Calculated properties

Fr2Ag3Cl5 (space group C2/m) (on the lattice of Fr2Na3Cl5) was studied in r²SCAN (remark: without LO-TO splitting), where its highest zone-center phonon equals 179 cm⁻¹.
Within HSE06, GaIr2Y2 (space group Immm, orthorhombic) (remark: without LO-TO splitting) is found to have a highest zone-center phonon of 231 cm⁻¹.
Within PBEsol, Sr2IrH5 (space group I4mm) (remark: without LO-TO splitting) is found to have a highest zone-center phonon of 1946 cm⁻¹.
VW (space group Fd-3m, cubic) (+0.75% biaxial strain in the (111) plane) was studied in PET-OMat-S (machine-learned potential) (remark: without LO-TO splitting), where its highest zone-center phonon equals 279 cm⁻¹.
In experiments on unstrained MgO4W (wolframite, P2/c), the highest zone-centre phonon is 916.8 cm⁻¹ (298 K, highest Raman-active mode, Ag; infrared modes not listed, Raman spectroscopy). Within r²SCAN, wolframite-type MgO4W (space group P2/c, monoclinic) (+1.6% biaxial strain in the (001) plane) (remark: without LO-TO splitting) is found to have a highest zone-center phonon of 907 cm⁻¹.
Within EAM (force field), Pt2Al3 (space group P-3m1) (remark: without LO-TO splitting) is found to have a highest zone-center phonon of 313 cm⁻¹.
Within PBEsol, β-O3Te (+1.6% biaxial strain in the (10-10) plane, other dimensions held) (remark: without LO-TO splitting) is found to have a highest zone-center phonon of 766 cm⁻¹.
Be4HgS5 (space group I-4m2, tetragonal) (-1% uniaxial strain along [110]) was studied in PBEsol (remark: without LO-TO splitting), where its highest zone-center phonon equals 638 cm⁻¹.